r2SCAN gives BaRu2Si2 [I4/mmm] an ε_1 at 633 nm of 5.5 and an Im(ε) at 633 nm of 13. r2SCAN predicts that CaIrInSn [C2/m] has an ε_1 at 633 nm of 0.00 and an Im(ε) at 633 nm of 13. r2SCAN gives ScCu5Al7 [Imm2] an ε_1 at 633 nm of 0.15 and an Im(ε) at 633 nm of 33. r2SCAN gives CuSnAs2 [I-42d] an ε_1 at 633 nm of 3.0 and an Im(ε) at 633 nm of 6.9. r2SCAN predicts that Sc2NiGa3 [Cm] has an ε_1 at 633 nm of 2.4 and an Im(ε) at 633 nm of 17. r2SCAN+rVV10 predicts that La4SiTeS2 [P2/m] has an ε_1 at 633 nm of 2.4 and an Im(ε) at 633 nm of 6.0. r2SCAN gives Co2NiRh [Pmma] an ε_1 at 633 nm of -13 and an Im(ε) at 633 nm of 26. r2SCAN predicts that Rh4InAs3 [Imm2] has an ε_1 at 633 nm of 4.5 and an Im(ε) at 633 nm of 22. r2SCAN+rVV10 predicts that PdInBi3 [C2/m] has an ε_1 at 633 nm of -13 and an Im(ε) at 633 nm of 33. r2SCAN gives Y2CBi [P6_3/mmc] an ε_1 at 633 nm of 2.2 and an Im(ε) at 633 nm of 14. r2SCAN predicts that Sr2MgPt4Sn3 [P-4m2] has an ε_1 at 633 nm of -5.5 and an Im(ε) at 633 nm of 9.0. r2SCAN predicts that Mo5Sb4 [I4/m] has an ε_1 at 633 nm of 11 and an Im(ε) at 633 nm of 18. r2SCAN predicts that Nb2MoRh9 [P4/mmm] has an ε_1 at 633 nm of 4.8 and an Im(ε) at 633 nm of 52. r2SCAN predicts that Sc4Co3Ni [P4/mmm] has an ε_1 at 633 nm of 4.6 and an Im(ε) at 633 nm of 14. r2SCAN gives Ti3SbN [Cmcm] an ε_1 at 633 nm of -1.1 and an Im(ε) at 633 nm of 17. r2SCAN gives ThCuPO [P4/nmm] an ε_1 at 633 nm of 20 and an Im(ε) at 633 nm of 9.0. r2SCAN gives Sc3Ag2Al [Cmmm] an ε_1 at 633 nm of -2.5 and an Im(ε) at 633 nm of 15. r2SCAN predicts that Mg7Pd2In2 [Immm] has an ε_1 at 633 nm of -6.1 and an Im(ε) at 633 nm of 24. r2SCAN predicts that La2Mg4PdAg [Amm2] has an ε_1 at 633 nm of -11 and an Im(ε) at 633 nm of 21. r2SCAN predicts that Ho3In5 [Cmcm] has an ε_1 at 633 nm of -3.1 and an Im(ε) at 633 nm of 21. r2SCAN gives Ti2Rh6H [Fm-3m] an ε_1 at 633 nm of -2.7 and an Im(ε) at 633 nm of 50. r2SCAN gives Ti2NiPdCu2Ga2 [P-4m2] an ε_1 at 633 nm of 4.2 and an Im(ε) at 633 nm of 14. r2SCAN predicts that Hf6MnIr5 [Immm] has an ε_1 at 633 nm of -0.52 and an Im(ε) at 633 nm of 16. r2SCAN predicts that HfNiIrPt [Pmmm] has an ε_1 at 633 nm of 15 and an Im(ε) at 633 nm of 24.